Relaxed structures from a DFT study of the reaction AsH2C(CH3)3(g) + CH3* → AsHC(CH3)3* + CH4(g) (exchange with a surface group; the molecule's H atom bonds to the surface group's C atom, and the rest of the molecule stays on the surface) at a surface Ga atom at the trench's edge on otherwise clean GaAs(001)-β2(2×4)

They can include metastable forms and reference structures, such as a clean host or a free molecule. Learned potentials proposed many of the starting structures, and made any amorphous part.

A slab (As57C5Ga44H39), relaxed in r2SCAN+rVV10 with the first 56 atoms held:
145
Lattice="15.9741 0 0 0 15.9741 0 0 0 25" pbc="T T F"
H 0.833 0 6
H 3.16 0 6
H 7.154 0 6
H 8.82 0 6
H 11.147 0 6
H 15.141 0 6
H 3.16 3.994 6
H 4.827 3.994 6
H 7.154 3.994 6
H 11.147 3.994 6
H 12.814 3.994 6
H 15.141 3.994 6
H 0.833 7.987 6
H 3.16 7.987 6
H 7.154 7.987 6
H 8.82 7.987 6
H 11.147 7.987 6
H 15.141 7.987 6
H 3.16 11.981 6
H 4.827 11.981 6
H 7.154 11.981 6
H 11.147 11.981 6
H 12.814 11.981 6
H 15.141 11.981 6
As 1.997 0 6.994
As 5.99 0 6.994
As 9.984 0 6.994
As 13.977 0 6.994
As 1.997 3.994 6.994
As 5.99 3.994 6.994
As 9.984 3.994 6.994
As 13.977 3.994 6.994
As 1.997 7.987 6.994
As 5.99 7.987 6.994
As 9.984 7.987 6.994
As 13.977 7.987 6.994
As 1.997 11.981 6.994
As 5.99 11.981 6.994
As 9.984 11.981 6.994
As 13.977 11.981 6.994
Ga 1.997 1.997 8.406
Ga 5.99 1.997 8.406
Ga 9.984 1.997 8.406
Ga 13.977 1.997 8.406
Ga 1.997 5.99 8.406
Ga 5.99 5.99 8.406
Ga 9.984 5.99 8.406
Ga 13.977 5.99 8.406
Ga 1.997 9.984 8.406
Ga 5.99 9.984 8.406
Ga 9.984 9.984 8.406
Ga 13.977 9.984 8.406
Ga 1.997 13.977 8.406
Ga 5.99 13.977 8.406
Ga 9.984 13.977 8.406
Ga 13.977 13.977 8.406
As 4.012 2.005 9.807
As 11.972 1.965 9.764
As 0.049 2.076 9.752
As 8.003 2.088 9.812
As 8.004 5.893 9.81
As 4.014 5.976 9.81
As 4.012 9.997 9.805
As 8.006 10.042 9.815
As 11.974 9.954 9.756
As 0.046 10.065 9.759
As 8.004 13.909 9.813
As 4.014 13.967 9.808
As 12.047 5.992 9.91
As 15.957 5.962 9.891
As 15.954 13.938 9.896
As 12.049 13.98 9.902
Ga 8.069 0.019 11.088
Ga 4.07 7.989 11.144
Ga 8.088 7.954 11.087
Ga 4.083 -0.001 11.155
Ga 12.299 0.069 11.238
Ga 15.796 0.105 11.15
Ga 12.293 8.075 11.242
Ga 15.77 8.096 11.161
Ga 12.129 3.884 11.299
Ga 15.932 3.93 11.324
Ga 4.103 3.987 11.285
Ga 12.203 11.879 11.261
Ga 15.914 11.908 11.348
Ga 4.098 11.981 11.283
Ga 8.053 11.975 11.336
Ga 8.085 3.995 11.379
As 1.951 0.012 12.444
As 10.137 0.013 12.439
As 10.148 7.937 12.449
As 1.943 8.003 12.445
As 6.085 7.993 12.449
As 6.084 0.001 12.469
As 14.083 0.757 12.785
As 14.048 3.294 12.766
As 2.087 3.985 12.755
As 6.062 3.961 12.838
As 10.067 3.976 12.794
As 14.067 8.724 12.816
As 14.031 11.263 12.812
As 2.086 11.98 12.757
As 6.059 11.984 12.837
As 10.089 11.977 12.765
Ga 2.668 1.848 13.824
Ga 2.637 6.138 13.794
Ga 2.67 9.843 13.814
Ga 9.51 9.832 13.774
Ga 2.66 14.129 13.8
Ga 9.443 14.119 13.781
Ga 9.743 1.831 14.006
Ga 5.945 6.16 14.028
Ga 6.07 1.771 14.132
Ga 10.207 6.103 14.09
Ga 6.053 9.788 14.082
Ga 6.056 14.18 14.102
H 12.639 5.758 14.778
H 12.869 15.091 14.987
H 13.032 2.488 15.128
As 8.06 6.822 15.192
C 11.753 6.117 15.307
As 4.101 1.246 15.619
As 7.994 1.244 15.607
As 11.747 1.866 15.617
As 4.093 6.729 15.597
As 4.124 9.238 15.604
As 8.033 9.278 15.58
As 4.101 14.711 15.604
As 8.006 14.706 15.602
H 11.234 14.798 15.627
H 11.947 7.127 15.671
C 12.271 15.02 15.897
H 11.565 5.464 16.161
H 14.456 0.639 16.34
H 12.641 14.176 16.485
H 8.006 6.389 16.64
C 12.344 0.315 16.739
H 11.428 2.861 16.704
C 13.774 0.584 17.19
H 10.349 0.115 17.605
H 13.852 1.51 17.762
H 14.103 15.737 17.836
C 11.388 0.223 17.923
H 11.644 15.315 18.517
H 11.462 1.098 18.571

A slab (As57C5Ga44H39), relaxed in r2SCAN+rVV10 with the first 56 atoms held:
145
Lattice="15.9741 0 0 0 15.9741 0 0 0 25" pbc="T T F"
H 0.833 0 6
H 3.16 0 6
H 7.154 0 6
H 8.82 0 6
H 11.147 0 6
H 15.141 0 6
H 3.16 3.994 6
H 4.827 3.994 6
H 7.154 3.994 6
H 11.147 3.994 6
H 12.814 3.994 6
H 15.141 3.994 6
H 0.833 7.987 6
H 3.16 7.987 6
H 7.154 7.987 6
H 8.82 7.987 6
H 11.147 7.987 6
H 15.141 7.987 6
H 3.16 11.981 6
H 4.827 11.981 6
H 7.154 11.981 6
H 11.147 11.981 6
H 12.814 11.981 6
H 15.141 11.981 6
As 1.997 0 6.994
As 5.99 0 6.994
As 9.984 0 6.994
As 13.977 0 6.994
As 1.997 3.994 6.994
As 5.99 3.994 6.994
As 9.984 3.994 6.994
As 13.977 3.994 6.994
As 1.997 7.987 6.994
As 5.99 7.987 6.994
As 9.984 7.987 6.994
As 13.977 7.987 6.994
As 1.997 11.981 6.994
As 5.99 11.981 6.994
As 9.984 11.981 6.994
As 13.977 11.981 6.994
Ga 1.997 1.997 8.406
Ga 5.99 1.997 8.406
Ga 9.984 1.997 8.406
Ga 13.977 1.997 8.406
Ga 1.997 5.99 8.406
Ga 5.99 5.99 8.406
Ga 9.984 5.99 8.406
Ga 13.977 5.99 8.406
Ga 1.997 9.984 8.406
Ga 5.99 9.984 8.406
Ga 9.984 9.984 8.406
Ga 13.977 9.984 8.406
Ga 1.997 13.977 8.406
Ga 5.99 13.977 8.406
Ga 9.984 13.977 8.406
Ga 13.977 13.977 8.406
As 4.012 2.002 9.807
As 11.972 1.966 9.765
As 0.048 2.076 9.754
As 8.005 2.089 9.814
As 8.004 5.893 9.809
As 4.013 5.976 9.809
As 4.012 9.995 9.806
As 8.006 10.046 9.813
As 11.974 9.956 9.756
As 0.047 10.066 9.758
As 8.005 13.91 9.813
As 4.013 13.962 9.807
As 12.047 5.991 9.912
As 15.957 5.959 9.892
As 15.955 13.939 9.895
As 12.048 13.983 9.902
Ga 8.07 0.019 11.091
Ga 4.071 7.987 11.147
Ga 8.085 7.957 11.082
Ga 12.302 0.072 11.24
Ga 15.788 0.105 11.153
Ga 12.292 8.077 11.24
Ga 15.774 8.096 11.157
Ga 4.077 15.967 11.152
Ga 12.134 3.882 11.303
Ga 15.926 3.928 11.33
Ga 4.1 3.987 11.281
Ga 12.202 11.882 11.261
Ga 15.914 11.91 11.346
Ga 4.098 11.978 11.284
Ga 8.054 11.977 11.336
Ga 8.089 3.997 11.379
As 1.947 0.007 12.443
As 10.142 0.02 12.448
As 10.141 7.942 12.44
As 1.943 8.001 12.448
As 6.087 7.991 12.45
As 6.08 15.966 12.462
As 14.079 0.746 12.798
As 14.045 3.287 12.778
As 2.085 3.983 12.755
As 6.06 3.962 12.829
As 10.071 3.981 12.8
As 14.071 8.731 12.807
As 14.032 11.266 12.809
As 2.086 11.977 12.757
As 6.062 11.982 12.839
As 10.088 11.984 12.768
Ga 2.66 1.844 13.821
Ga 2.641 6.134 13.794
Ga 2.672 9.842 13.814
Ga 9.511 9.836 13.772
Ga 2.662 14.126 13.8
Ga 9.457 14.127 13.796
Ga 9.738 1.84 14.012
Ga 5.954 6.156 14.027
Ga 6.049 1.772 14.108
Ga 10.228 6.112 14.085
Ga 6.057 9.786 14.085
Ga 6.063 14.178 14.103
H 12.523 6.948 14.809
H 12.926 2.641 15.239
C 11.833 6.214 15.232
As 8.075 6.813 15.19
H 12.344 5.25 15.267
As 4.096 1.246 15.614
As 7.964 1.25 15.582
As 11.75 1.779 15.626
As 4.1 6.726 15.595
As 4.127 9.236 15.604
As 8.04 9.272 15.58
As 4.104 14.712 15.601
As 8.012 14.716 15.609
H 12.471 0.467 15.772
H 11.575 6.526 16.245
H 8.024 6.378 16.638
H 10.966 4.337 17.034
H 9.557 3.258 17.139
C 11.458 2.273 17.537
C 10.535 3.488 17.568
H 13.276 3.468 17.679
H 9.863 0.805 17.773
H 13.505 1.76 18.092
H 11.471 0.206 18.227
C 10.815 1.079 18.232
C 12.813 2.602 18.155
H 10.381 3.792 18.607
H 12.672 2.838 19.215
H 10.615 1.341 19.276

A slab (As57C5Ga44H39), relaxed in r2SCAN+rVV10 with the first 56 atoms held:
145
Lattice="15.9741 0 0 0 15.9741 0 0 0 25" pbc="T T F"
H 0.833 0 6
H 3.16 0 6
H 7.154 0 6
H 8.82 0 6
H 11.147 0 6
H 15.141 0 6
H 3.16 3.994 6
H 4.827 3.994 6
H 7.154 3.994 6
H 11.147 3.994 6
H 12.814 3.994 6
H 15.141 3.994 6
H 0.833 7.987 6
H 3.16 7.987 6
H 7.154 7.987 6
H 8.82 7.987 6
H 11.147 7.987 6
H 15.141 7.987 6
H 3.16 11.981 6
H 4.827 11.981 6
H 7.154 11.981 6
H 11.147 11.981 6
H 12.814 11.981 6
H 15.141 11.981 6
As 1.997 0 6.994
As 5.99 0 6.994
As 9.984 0 6.994
As 13.977 0 6.994
As 1.997 3.994 6.994
As 5.99 3.994 6.994
As 9.984 3.994 6.994
As 13.977 3.994 6.994
As 1.997 7.987 6.994
As 5.99 7.987 6.994
As 9.984 7.987 6.994
As 13.977 7.987 6.994
As 1.997 11.981 6.994
As 5.99 11.981 6.994
As 9.984 11.981 6.994
As 13.977 11.981 6.994
Ga 1.997 1.997 8.406
Ga 5.99 1.997 8.406
Ga 9.984 1.997 8.406
Ga 13.977 1.997 8.406
Ga 1.997 5.99 8.406
Ga 5.99 5.99 8.406
Ga 9.984 5.99 8.406
Ga 13.977 5.99 8.406
Ga 1.997 9.984 8.406
Ga 5.99 9.984 8.406
Ga 9.984 9.984 8.406
Ga 13.977 9.984 8.406
Ga 1.997 13.977 8.406
Ga 5.99 13.977 8.406
Ga 9.984 13.977 8.406
Ga 13.977 13.977 8.406
As 4.012 2.002 9.807
As 11.972 1.967 9.764
As 0.048 2.076 9.754
As 8.005 2.088 9.814
As 8.003 5.893 9.809
As 4.013 5.976 9.809
As 4.012 9.994 9.806
As 8.006 10.046 9.813
As 11.974 9.957 9.756
As 0.047 10.066 9.758
As 8.005 13.91 9.814
As 4.013 13.962 9.807
As 12.047 5.992 9.912
As 15.957 5.959 9.892
As 15.955 13.939 9.896
As 12.048 13.984 9.902
Ga 8.072 0.019 11.093
Ga 4.07 7.987 11.148
Ga 8.085 7.957 11.081
Ga 12.302 0.073 11.24
Ga 15.788 0.105 11.154
Ga 12.291 8.078 11.239
Ga 15.773 8.096 11.158
Ga 4.077 15.967 11.152
Ga 12.133 3.883 11.303
Ga 15.925 3.928 11.329
Ga 4.099 3.987 11.28
Ga 12.202 11.884 11.261
Ga 15.914 11.91 11.346
Ga 4.099 11.977 11.284
Ga 8.054 11.977 11.336
Ga 8.088 3.996 11.377
As 1.947 0.006 12.443
As 10.141 7.943 12.439
As 1.943 8 12.449
As 10.143 0.02 12.451
As 6.088 7.991 12.45
As 6.08 15.966 12.462
As 14.078 0.747 12.799
As 14.045 3.287 12.777
As 2.085 3.983 12.755
As 6.06 3.962 12.828
As 10.069 3.98 12.797
As 14.069 8.732 12.807
As 14.032 11.268 12.809
As 2.087 11.977 12.758
As 6.063 11.981 12.839
As 10.089 11.983 12.768
Ga 2.66 1.844 13.822
Ga 2.643 6.133 13.794
Ga 2.673 9.841 13.815
Ga 9.512 9.835 13.772
Ga 2.663 14.125 13.8
Ga 9.457 14.126 13.797
Ga 9.739 1.841 14.014
Ga 5.955 6.156 14.026
Ga 6.049 1.772 14.107
Ga 10.228 6.111 14.081
Ga 6.06 9.785 14.086
Ga 6.063 14.177 14.103
H 12.546 6.901 14.777
H 12.925 2.66 15.247
C 11.838 6.198 15.222
As 8.078 6.812 15.19
H 12.321 5.22 15.279
As 4.096 1.246 15.614
As 7.963 1.252 15.581
As 11.752 1.793 15.633
As 4.102 6.726 15.595
As 4.129 9.236 15.605
As 8.043 9.27 15.582
As 4.105 14.711 15.602
As 8.012 14.718 15.608
H 12.48 0.485 15.784
H 11.593 6.542 16.228
H 8.027 6.375 16.637
H 10.938 4.347 17.046
H 9.541 3.252 17.144
C 11.452 2.286 17.543
C 10.516 3.491 17.575
H 13.259 3.495 17.692
H 9.873 0.797 17.769
H 13.499 1.789 18.109
H 11.486 0.219 18.234
C 10.818 1.083 18.235
C 12.8 2.626 18.167
H 10.355 3.79 18.616
H 12.652 2.863 19.226
H 10.608 1.343 19.277

A slab (As57C4Ga44H35), relaxed in r2SCAN+rVV10 with the first 56 atoms held:
140
Lattice="15.9741 0 0 0 15.9741 0 0 0 25" pbc="T T F"
H 0.833 0 6
H 3.16 0 6
H 7.154 0 6
H 8.82 0 6
H 11.147 0 6
H 15.141 0 6
H 3.16 3.994 6
H 4.827 3.994 6
H 7.154 3.994 6
H 11.147 3.994 6
H 12.814 3.994 6
H 15.141 3.994 6
H 0.833 7.987 6
H 3.16 7.987 6
H 7.154 7.987 6
H 8.82 7.987 6
H 11.147 7.987 6
H 15.141 7.987 6
H 3.16 11.981 6
H 4.827 11.981 6
H 7.154 11.981 6
H 11.147 11.981 6
H 12.814 11.981 6
H 15.141 11.981 6
As 1.997 0 6.994
As 5.99 0 6.994
As 9.984 0 6.994
As 13.977 0 6.994
As 1.997 3.994 6.994
As 5.99 3.994 6.994
As 9.984 3.994 6.994
As 13.977 3.994 6.994
As 1.997 7.987 6.994
As 5.99 7.987 6.994
As 9.984 7.987 6.994
As 13.977 7.987 6.994
As 1.997 11.981 6.994
As 5.99 11.981 6.994
As 9.984 11.981 6.994
As 13.977 11.981 6.994
Ga 1.997 1.997 8.406
Ga 5.99 1.997 8.406
Ga 9.984 1.997 8.406
Ga 13.977 1.997 8.406
Ga 1.997 5.99 8.406
Ga 5.99 5.99 8.406
Ga 9.984 5.99 8.406
Ga 13.977 5.99 8.406
Ga 1.997 9.984 8.406
Ga 5.99 9.984 8.406
Ga 9.984 9.984 8.406
Ga 13.977 9.984 8.406
Ga 1.997 13.977 8.406
Ga 5.99 13.977 8.406
Ga 9.984 13.977 8.406
Ga 13.977 13.977 8.406
As 0.049 2.074 9.745
As 11.97 1.947 9.771
As 4.013 1.998 9.804
As 8.004 2.071 9.815
As 8.005 5.885 9.814
As 4.014 5.969 9.811
As 4.012 9.994 9.804
As 11.974 9.962 9.754
As 0.046 10.068 9.757
As 8.004 10.071 9.812
As 8.008 13.934 9.825
As 4.013 13.964 9.805
As 12.044 5.981 9.906
As 15.958 5.958 9.889
As 15.955 13.94 9.89
As 12.046 13.993 9.911
Ga 8.048 7.972 11.046
Ga 15.776 0.106 11.146
Ga 4.063 7.984 11.141
Ga 8.097 0.03 11.151
Ga 12.357 8.065 11.199
Ga 15.78 8.095 11.15
Ga 4.08 15.967 11.157
Ga 12.272 0.069 11.293
Ga 12.164 3.875 11.29
Ga 15.914 3.924 11.319
Ga 4.094 3.977 11.284
Ga 12.203 11.89 11.261
Ga 15.912 11.913 11.343
Ga 4.091 11.978 11.28
Ga 8.05 12.001 11.346
Ga 8.075 3.973 11.38
As 1.942 0.01 12.426
As 1.939 8.004 12.444
As 10.165 8.03 12.387
As 10.137 0.084 12.538
As 6.08 7.986 12.456
As 6.073 15.964 12.474
As 2.074 3.972 12.745
As 14.093 0.75 12.802
As 14.051 3.293 12.783
As 10.085 3.832 12.81
As 6.053 3.927 12.844
As 14.076 8.726 12.81
As 14.031 11.264 12.808
As 2.08 11.985 12.752
As 6.048 11.985 12.837
As 10.089 12.005 12.772
Ga 9.735 6.045 13.644
Ga 2.64 1.835 13.83
Ga 2.606 6.123 13.784
Ga 2.659 9.851 13.808
Ga 9.497 9.877 13.787
Ga 2.64 14.138 13.8
Ga 9.44 14.149 13.821
Ga 5.87 6.125 14
Ga 6.038 9.794 14.08
Ga 6.028 14.176 14.118
Ga 6.061 1.731 14.165
Ga 9.924 1.759 14.37
H 12.818 2.209 14.943
H 12.648 15.446 15.132
As 7.998 6.843 15.19
As 4.06 1.243 15.63
As 4.061 6.725 15.593
As 4.113 9.234 15.599
As 8.029 9.284 15.59
As 4.064 14.709 15.613
As 7.952 14.652 15.63
As 7.919 1.181 15.679
H 10.985 15.186 15.707
As 11.688 2.334 15.947
C 12.021 15.353 16.021
H 14.254 0.836 16.597
H 8.194 6.292 16.58
H 12.338 14.459 16.575
C 12.114 0.607 16.916
C 13.545 0.765 17.424
H 10.107 0.403 17.744
H 13.656 1.654 18.049
H 13.818 15.867 18.03
C 11.142 0.486 18.086
H 11.374 15.561 18.668
H 11.21 1.346 18.754
